- Sr4La2Sb3O2 (I4/mmm, tetragonal): r2SCAN+rVV10 imaginary dielectric function ε2 (interband only) at 3 eV 7.0, imaginary dielectric function ε2 (interband only) at 5 eV 7.5
- TaNbGaC (P-3m1, trigonal): DFT-r2SCAN 5d-projected local density of states at the Fermi level per eV per tantalum atom 0.66, 4d-projected local density of states at the Fermi level per eV per niobium atom 0.67, 4s-projected local density of states at the Fermi level per eV per gallium atom 0.004, 4p-projected local density of states at the Fermi level per eV per gallium atom 0.13, 2p-projected local density of states at the Fermi level per eV per carbon atom 0.062
- Cs3La3PuTe8 (R-3m): r2SCAN+rVV10 average atomic basin volume of cesium from Bader analysis 40.9 Å³, average atomic basin volume of lanthanum from Bader analysis 23.9 Å³, average atomic basin volume of plutonium from Bader analysis 22.5 Å³, average atomic basin volume of tellurium from Bader analysis 52.1 Å³
- C27H34N6RuSi3 (R3): r2SCAN+rVV10 average atomic basin volume of nitrogen from Bader analysis 12.9 Å³, average atomic basin volume of hydrogen from Bader analysis 7.2 Å³, average atomic basin volume of ruthenium from Bader analysis 17.7 Å³, average atomic basin volume of silicon from Bader analysis 7.1 Å³, average atomic basin volume of carbon from Bader analysis 11.4 Å³
- Ti2CrNiRh2Al2 (P-4m2): DFT-r2SCAN Ti magnetic moment -0.28 Bohr magnetons, Cr magnetic moment 2.27 Bohr magnetons, Ni magnetic moment -0.53 Bohr magnetons, Al magnetic moment -0.03 Bohr magnetons
- Cu2RhGe (Fmmm, orthorhombic): DFT-r2SCAN electron occupation of the 3d subshell per copper atom 9.7, EF-referenced center of mass of the occupied Cu 3d partial DOS -3.33 eV, electron occupation of the 4d subshell per rhodium atom 8.5, EF-referenced center of mass of the occupied Rh 4d partial DOS -2.98 eV, electron occupation of the 4s subshell per germanium atom 1.5, EF-referenced center of mass of the occupied Ge 4s partial DOS -9.74 eV
- DyRhGe2 (Immm, orthorhombic): DFT-r2SCAN L* 74, redness (a*) 0.00, b* 0.00, C* value in CIELAB color space 0.00
- Sr2Ni3CuGe2 (P3m1, trigonal): DFT-r2SCAN electron occupation of the 3d subshell per nickel atom 9.0, EF-referenced center of mass of the occupied Ni 3d partial DOS -1.81 eV, electron occupation of the 3d subshell per copper atom 9.8, EF-referenced center of mass of the occupied Cu 3d partial DOS -3.46 eV, electron occupation of the 4s subshell per germanium atom 1.5, EF-referenced center of mass of the occupied Ge 4s partial DOS -9.35 eV